a bilayer of GaSe-type GaInS2 (S-In-Ga-S from the bottom) on GaSe-type GaInS2 (S-Ga-In-S from the bottom) midway between AbbA BccB and AbbA CaaC stacking (sites lettered from the bottom, anions in capitals) was studied in HSE06-D3(BJ) on r2SCAN+rVV10 geometries (remark: not checked against measurements; sensitive to the layer spacing, which this method didn't relax), where its E_rel (reference: AbbA BccB stacking) equals 21.84 meV per unit cell. the clean ZrN(100) surface with an adsorbed Zn_3 cluster (lowest-lying isomer found, unreacted with the support) was studied in PBEsol (remark: the same calculation in r2SCAN+rVV10 missed its lab check), where its per-atom dissociation energy of the supported cluster into isolated adatoms equals 0.23 eV, its per-atom energy with the bulk metal as zero equals 0.65 eV and its average energy per atom needed to remove all atoms of the cluster from the surface to vacuum as free atoms equals 0.94 eV. Within harmonic transition-state theory on RPBE//rev-vdW-DF2, the reaction SiH3CH3* → CH3* + SiH3* on Si-terminated CoSi2(111) precovered with 4.0 (Cp) per nm² (lateral cell area: 1.49 nm²) (remark: the layer has a lower arrangement that the search missed; the barrier may be too high, as the path starts above the reactants' lowest state; a structure isn't fully relaxed; the barrier may be too low, as DFT didn't follow the whole path; the reactant is unbound in this method, so this means little) is found to have a log10 of the forward rate coefficient in s⁻¹ at 200 °C of -18.4, a log10 of the forward rate coefficient in s⁻¹ at 300 °C of -12.8 and a log10 of the forward rate coefficient in s⁻¹ at 400 °C of -8.9. Within RPBE//r2SCAN+rVV10, the reaction Fe(py)* + 2 Cl* → Fe vacancy + FeCl2(py)(g) (py = pyridine) at a top Fe atom (originally bonded to 5 Cl) on (10-14) facet of FeCl2 (A = 1.50 nm² per surface cell) (remark: not checked against measurements; includes a rearrangement of the surface; its electronic state is in doubt; the vacancy's form may be peculiar to r2SCAN+rVV10) is found to have an etch product desorption energy of -0.29 eV.